gaseous CF3SF5⁻, doublet, anion of: trifluoromethylsulfur pentafluoride / ωB97X-D3(BJ) / Hirshfeld spin population on the C atom: 0.03 / Hirshfeld spin population on the S atom: 0.27